First-principles data

[r2SCAN] orthorhombic VNbO4 (010) surface [Pbcn, #60], 17.2 Å film: total magnetic moment per atom = 0.33 Bohr magnetons per atom
[HSE06] orthorhombic Ni5Ge (100) surface [Cmmm, #65], 7.1 Å film (remark: doubtful: the cells may be in different spin or electronic states, so their differences needn't come from the stated change): total magnetic moment per atom = 0.65 Bohr magnetons per atom
[OFR2] Mn2Co4PbSb [P4/mmm]: total magnetic moment per atom = 1.38 Bohr magnetons per atom
[PBEsol] Ca2FeN2 [C2/m], (001) surface, 16.9 Å film (remark: not the ground state): total magnetic moment per atom = 0.39 Bohr magnetons per atom